Computed values

Mo (Im-3m), pair of substitutional Cu and P atoms on the Mo sublattice, supercell, N_sites = 108 by r2SCAN meta-GGA => Cu-P distance (in the most stable configuration found) 3.29 Å